{"compound": "TiWAlC", "space_group": "P6_3mc", "method": "PBEsol", "bulk modulus [GPa]": 188}
{"compound": "wurtzite CdSe", "space_group": "P6_3mc", "method": "PBEsol", "bulk modulus [GPa]": 52, "experiment": "bulk modulus = 53 GPa"}